a bilayer of ZrSSe (S-Zr-Se from the bottom) in AbC BaC stacking (sites labeled bottom to top, uppercase for anions and lowercase for cations) was studied in r2SCAN+rVV10 (remark: not checked against measurements), where its VBM at Γ relative to the vacuum level above equals -6.265 eV, its layer-projected weight of the valence band maximum (VBM) on layer 1 from the bottom equals 10 %, its layer-projected weight of the valence band maximum (VBM) on layer 2 from the bottom equals 90 %, its conduction band minimum at M relative to the top vacuum level equals -5.300 eV, its layer-projected weight of the conduction band minimum (CBM) on layer 1 from the bottom equals 100 % and its layer-projected weight of the conduction band minimum (CBM) on layer 2 from the bottom equals 0.00 %.
monolayer SnTe in the SnS structure (zigzag lattice constant changed by +2%, armchair unchanged, internal coordinates relaxed from a polar input structure) was studied in r²SCAN (remark: not checked against measurements), where its valence band edge E_v relative to the vacuum above the top surface equals -4.485 eV and its CBM energy referenced to the top-surface vacuum level equals -3.389 eV.
Within r2SCAN+rVV10, a bilayer of GaSe-type GaInS2 (S-In-Ga-S from the bottom) on GaSe in AbbA CaaC stacking (sites lettered from the bottom, anions in capitals, strained to a common lattice) (remark: not checked against measurements) is found to have a VBM relative to the vacuum level above (at 0.17 of the way from Γ to K) of -5.623 eV, a layer-projected weight of the valence band maximum (VBM) on layer 1 from the bottom of 83 %, a layer-projected weight of the valence band maximum (VBM) on layer 2 from the bottom of 17 %, a CBM at Γ vs. vacuum (top surface) of -4.071 eV, a layer-projected weight of the conduction band minimum (CBM) on layer 1 from the bottom of 6 % and a layer-projected weight of the conduction band minimum (CBM) on layer 2 from the bottom of 94 %.
Within rev-vdW-DF2, CdI₂-type ZnBr₂ on SnS₂ in antiparallel AbC AcB stacking (stacking order: bottom → top, anions: uppercase, in-plane lattices: strained to match) (remark: not checked against measurements) is found to have a valence band edge E_v relative to the vacuum above the top surface of -6.854 eV and a CBM energy referenced to the top-surface vacuum level of -5.343 eV.
MoS₂ (6 layers, AbA CaC AbA CaC AbA BcB) (sites labeled bottom to top, uppercase for anions and lowercase for cations) was studied in HSE06 on r2SCAN+rVV10 geometries (remark: not checked against measurements), where its VBM at Γ relative to the vacuum level above equals -5.809 eV, its layer-projected weight of the valence band maximum (VBM) on layer 1 from the bottom equals 3 %, its layer-projected weight of the valence band maximum (VBM) on layer 2 from the bottom equals 13 %, its layer-projected weight of the valence band maximum (VBM) on layer 3 from the bottom equals 28 %, its layer-projected weight of the valence band maximum (VBM) on layer 4 from the bottom equals 29 % and its layer-projected weight of the valence band maximum (VBM) on layer 5 from the bottom equals 22 %.
Within HSE06 on r2SCAN+rVV10 geometries, polar α-In₂Se₃-type monolayer Al₂Se₃ covered with a monolayer of GaSe (commensurate 1×1 on 1×1 cell with the polar layer strained, its dipole moment away from GaSe, contact on its octahedrally coordinated side) (remark: not checked against measurements) is found to have a VBM relative to the vacuum level above (at 0.21 of the way from Γ to K) of -6.229 eV, a layer-projected weight of the valence band maximum (VBM) on layer 1 from the bottom of 8 %, a layer-projected weight of the valence band maximum (VBM) on layer 2 from the bottom of 92 %, a conduction band minimum at M relative to the top vacuum level of -4.748 eV, a layer-projected weight of the conduction band minimum (CBM) on layer 1 from the bottom of 99 % and a layer-projected weight of the conduction band minimum (CBM) on layer 2 from the bottom of 1 %.
a single quintuple layer of Ga₂Se₂Te in the α-In₂Se₃ type with Se-Ga-Se-Ga-Te atomic sheets from the bottom (relaxation started from the polar configuration with the tetrahedral metal site below the octahedral one) was studied in PBEsol with spin-orbit coupling (remark: not checked against measurements; rough, as the gap is nearly or fully closed), where its VBM relative to the vacuum level above (at 0.07 of the way from Γ to K) equals -4.805 eV and its energy of the conduction band bottom at 0.96 of the Γ-to-M distance, measured from the vacuum level above equals -4.787 eV.
ZrSSe stacked AbC BaC on a ZrS₂ layer, its S side down and Se side up (S-Zr-Se) (stacking order: bottom → top, anions: uppercase, in-plane lattices: strained to match) was studied in optB86b-vdW (remark: not checked against measurements), where its valence band edge E_v relative to the vacuum above the top surface equals -5.906 eV and its CBM energy referenced to the top-surface vacuum level equals -5.461 eV.
Within HSE06 on r2SCAN+rVV10 geometries, parallel AbC AbC-stacked bilayer CaBr₂ (CdI₂-type) (sites labeled bottom to top, uppercase for anions and lowercase for cations) (remark: not checked against measurements) is found to have a top of the valence band at 0.22 of the distance from Γ to M referred to the vacuum level above of -8.273 eV, a layer-projected weight of the valence band maximum (VBM) on layer 1 from the bottom of 50 %, a layer-projected weight of the valence band maximum (VBM) on layer 2 from the bottom of 50 %, a conduction band minimum at M relative to the top vacuum level of -2.161 eV, a layer-projected weight of the conduction band minimum (CBM) on layer 1 from the bottom of 50 % and a layer-projected weight of the conduction band minimum (CBM) on layer 2 from the bottom of 50 %.
Within rev-vdW-DF2, a 5-layer stack of H-MoTe2 in AbA CaC BcB CaC AbA stacking (sites labeled bottom to top, uppercase for anions and lowercase for cations) (remark: not checked against measurements) is found to have a valence band edge E_v relative to the vacuum above the top surface of -5.056 eV and a CBM energy referenced to the top-surface vacuum level of -4.241 eV.
Within rev-vdW-DF2, a bilayer of GaSe-type Ga2SSe (S-Ga-Ga-Se from the bottom) on ZrS2 in AbC AbbA stacking (stacking order: bottom → top, anions: uppercase, in-plane lattices: strained to match) (remark: not checked against measurements) is found to have a valence band edge E_v relative to the vacuum above the top surface of -5.971 eV and a CBM energy referenced to the top-surface vacuum level of -5.200 eV.
Within optB86b-vdW, a bilayer of GaSe-type GaInS2 (S-In-Ga-S from the bottom) on GaSe-type GaInS2 (S-Ga-In-S from the bottom) in AbbA BccB stacking (sites labeled bottom to top, uppercase for anions and lowercase for cations) (remark: not checked against measurements) is found to have a valence band edge E_v relative to the vacuum above the top surface of -6.054 eV and a CBM energy referenced to the top-surface vacuum level of -4.564 eV.